First-principles data

MnBr2 (space group P-31m); r2SCAN meta-GGA; largest atomic moment 4.48 μB; magnetisation 0.25 T; lead of parallel spins over the best other order -49 meV per magnetic atom; vs experimental value: MnBr2 (CdI2 type, P-3m1): ordered moment = 5 μB (for Mn)
Ca<sub>5</sub>Mn<sub>4</sub>O<sub>10</sub> (space group C2); r2SCAN+U; largest atomic moment 4.23 μB; magnetisation 0.00 T; lead of parallel spins over the best other order -22.7 meV per magnetic atom
Co<sub>2</sub>HfSi (space group P6<sub>3</sub>/mmc); r2SCAN meta-GGA; largest atomic moment 0.76 μB; magnetisation 0.00 T; size of the spin polarisation at Fermi level 0.0 %
YbMnB4 (space group P6/mmm); r2SCAN meta-GGA; largest atomic moment 2.79 μB; magnetisation 0.56 T; size of the spin polarisation at Fermi level 16 %; lead of parallel spins over the best other order 10 meV per magnetic atom
Au<sub>2</sub>MnAl (space group P4/mmm); r2SCAN meta-GGA; largest atomic moment 4.08 μB; magnetisation 0.00 T; size of the spin polarisation at Fermi level 0.0 %; lead of parallel spins over the best other order -173 meV per magnetic atom; vs experimental value: Au2MnAl (Fm-3m): saturation magnetisation = 0.406 T (low temperature, T to 0 K)
Cs<sub>3</sub>Li<sub>2</sub>Mn<sub>2</sub>O<sub>8</sub> (space group Cm); r2SCAN+U (remark: the magnetic order is undecided); largest atomic moment 1.32 μB; magnetisation 0.12 T; size of the spin polarisation at Fermi level 100 %; lead of parallel spins over the best other order 2 meV per magnetic atom
Li<sub>2</sub>Mn<sub>3</sub>CuP<sub>3</sub> (space group Imm2); r2SCAN meta-GGA; largest atomic moment 3.92 μB; magnetisation 0.00 T; lead of parallel spins over the best other order -275 meV per magnetic atom
AgF4 (space group I4/mmm); DFT (PBE); largest atomic moment 0.12 μB; magnetisation 0.05 T; size of the spin polarisation at Fermi level 80 %; lead of parallel spins over the best other order 5 meV per magnetic atom